Calculated properties

* Pca2_1 Hf$_{0.5}$Zr$_{0.5}$O$_{2}$(111) ferroelectric capacitor with Rh(111) electrodes under short-circuit boundary conditions, 6 cation planes thick, ordered alloy, fcc Rh strained to fit the film, abrupt single-domain model, polarization counted from cubic fluorite, with 1/2 N added for each outermost cation at its top interface, polarized away from the top interface: r2SCAN+rVV10 (remark: not checked against measurements) change in electron barrier height at the top interface relative to the stoichiometric interface 0.60 eV
* hexagonal La$_{2}$O$_{3}$ (P-3m1, #164), nickel at the lanthanum position, M$_{tot}$ = 6 μ_B at q = +3, M$_{tot}$ = 5 μ_B at q = +2: DD-r2SCAN (remark: the same atoms are lower as another defect; the spin is unsure; the host also self-traps holes; such barriers missed their lab check, and real ones can be far lower) E$_{b}$,p (classical, CC diagram, q = +2 before capture) 0.00 eV, E$_{b}$ (Marcus), hole capture, q = +2 0.00 eV
* Co at the Σ9 (114)[1-10] symmetric tilt grain boundary in fcc Rh, 0.82 solute atoms per nm²: r2SCAN (remark: this method missed its lab check) segregation energy at the most favorable segregation site, referenced to the lowest-energy bulk Rh site (negative means segregation is favorable) -0.19 eV
* Sr adatom on a free-standing 1T-HfSe$_{2}$ monolayer containing a single top-layer Se vacancy: rev-vdW-DF2 on r2SCAN+rVV10 geometries (remark: the same calculation in r2SCAN+rVV10 missed its lab check) binding strength at the deepest site, measured from the isolated atom (positive if bound) 2.92 eV, energy at the most stable site relative to an adatom on the pristine sheet 0.23 eV
* α-quartz SiO$_{2}$, complex of sulfur at the oxygen position and aluminum at the silicon position, charge +2, spin 1/2, about C1 symmetry, nucleus: S with 1 O at 1.58 Å and 1 Si at 2.35 Å, part of the defect and with the most spin: PBEsol on HSE06 geometries (remark: the isotropic part lacks core polarization) isotropic ³³S hyperfine constant 22.1 MHz, b(³³S) [A∥ = a + 2b] 73.4 MHz
* gas-phase reaction LaCp2I → LaCp2 + I: a collision-limit estimate on ωB97M-V//PBE0-D3(BJ) (remark: not checked against measurements) log10 of the upper limit to the high-pressure-limit rate constant (s⁻¹) at 200 °C -26.8, log10 of the upper limit to the high-pressure-limit rate constant (s⁻¹) at 300 °C -19.2, log10 of the upper limit to the high-pressure-limit rate constant (s⁻¹) at 400 °C -13.8
* As$_{2}$Se$_{3}$ with an amorphous structure, reaction As-Se + HCl → As-Cl + H-Se of one molecule with one As-Se bond, for one representative 2.42 Å As–Se bond, attacked As coordinated by 3 Se, leaving Se by 2 As, As–Se–As angle 100°: transition-state theory on r2SCAN+rVV10 (remark: not checked against measurements; a learned potential made the glass; may be several orders of magnitude too high; a higher saddle may lie on the way; no tunnelling or back reaction) lg k at 25 °C (rate constant k in s⁻¹, reactant molecule already beside the bond) 6.0, common logarithm of the rate per bond in s⁻¹ at sorption equilibrium with 1 bar of gas at 25 °C -15.5
* wurtzite GaN, complex of zinc at the gallium position and indium at the gallium position, M$_{tot}$ = 1 μ_B at q = 0, M$_{tot}$ = 0 μ_B at q = -1: r2SCAN (remark: from an extrapolated curve; such barriers missed their lab check, and real ones can be far lower) E$_{b}$,p (classical, CC diagram, q = -1 before capture) 0.00 eV
* otherwise H-covered Si(110), band of the symmetric Ga-C stretch of CH3 bonded to Ga (one mode per cell) at the reacting site after the step Ga(CH3)3(g) → Ga(CH3)2* + CH3* (at two bonded surface atoms (bare Si and bare Si)), 1.3 nm² cell: PBEsol (remark: the product may have lower forms) ω$_{harm}$ 529 cm-1
* a-InZnO (In:Zn = 2:1), 11 O atoms (those within 4 Å of the defect) at interstitial H (charge -1; as H on metal; nearest metals Zn at 1.6 Å, Zn at 1.8 Å, Zn at 2.9 Å, In at 2.9 Å and In at 3.1 Å): r2SCAN (remark: not checked against measurements; a learned potential made the glass; usually not the lowest form at this charge; without the cell's charged background, about 0.2 eV higher per unit of positive charge) initial-state contribution to the mean oxygen 1s binding-energy shift from the same atoms in the absence of the defect -0.05 eV
* monoclinic HfO$_{2}$ (P2$_{1}$/c, #14), complex of titanium at the hafnium position and nitrogen at the oxygen position, charge +2, spin 1/2, on the O site with 3 Hf at a mean 2.08 Å, about C1 symmetry, nucleus: Ti with 6 O at 1.92 to 2.26 Å and 1 N at 2.01 Å, part of the defect, 2.01 Å from the atom with the most spin: HSE06 (remark: transition-metal guests' couplings missed their lab check; the orbital term is left out, and may be large) ⁴⁷Ti anisotropic hyperfine coupling b (A∥ = a + 2b) -0.45 MHz
* HfSiO$_{4}$ (I4$_{1}$/amd, #141), lanthanum at the hafnium position, M$_{tot}$ = 2 μ_B at q = +1, M$_{tot}$ = 1 μ_B at q = 0: r2SCAN (remark: less sure for a partly filled level; one charge would lose its carrier to a band; depends on the cell's size; such energies were too low in their lab check) classical (Franck-Condon) emission energy for radiative electron capture at charge +1 5.78 eV, vertical optical ionization energy, hole to the valence band, initial charge state +1 0.22 eV
* α-quartz GeO2 (P3121), F on O's site next to Y on Ge's site, charge -1, spin 1/2, about C1 symmetry, nucleus: O with 2 Ge at 1.73 to 1.78 Å, 1.78 Å from the atom with the most spin: PBEsol on HSE06 geometries (remark: this charge is never the stable one) ¹⁷O isotropic hyperfine coupling constant -63.0 MHz, anisotropic part b of the ¹⁷O hyperfine interaction (A∥ = a$_{iso}$ + 2b) -8.01 MHz, ¹⁷O quadrupole coupling constant -7.37 MHz, ∫(ρ↑ − ρ↓) dV over the atom's Voronoi cell 0.055 electrons
* second intermediate in the aqueous cleavage of the Si-O bond of SiF3-OHf(OH)3 (a cluster model of a silicate of Hf) by acid hydrolysis with H3O⁺, 3 further explicit waters, etchant at 1 mol/L, associative path; at this point: adduct: ωB97M-V/SMD//B3LYP-D4 Si-O Wiberg bond order (bond to the leaving group) 0.50, central Si atomic charge (IAO) 2.03 e, charge of the departing O atom in the intrinsic atomic orbital basis -0.83 e
* glassy InGaZnO$_{4}$, O atom (bonded to 2 In, 1 Ga and 1 Zn; 2.99 Å from the defect) at an O vacancy with one H 4.0 Å away (charge -1; as H on metal; the missing O was bonded to 1 In, 1 Ga and 1 Zn; the metals nearest to the vacant site are Ga at 1.4 Å, In at 1.7 Å, Zn at 2.2 Å, Zn at 3.3 Å and In at 3.5 Å): r2SCAN (remark: such values missed their lab check; a learned potential made the glass; metals trap two of the electrons, and in HSE06 such forms are almost never as stable as charge +1) ¹⁷O QCC (C_Q) -1.38 MHz, electric-field-gradient (EFG) asymmetry η 0.38
* wurtzite AlN (P63mc), O on N's site next to interstitial H, net spin 0 μB at charge +2 and 1 μB at charge +1, in a metastable form at charge +2: DD-r2SCAN (remark: one charge is never the lowest (negative U); the pair isn't bound at some charges; the carrier changes its orbital on the way; one vibration describes it poorly; from an extrapolated curve; such barriers missed their lab check, and real ones can be far lower) height of the crossing point above the initial-state minimum in the configuration coordinate diagram, electron capture at q = +2 0.00 eV, activation barrier for capture of an electron at charge +2, Marcus model 0.02 eV, E$_{b}$ (Marcus), hole capture, q = +1 0.01 eV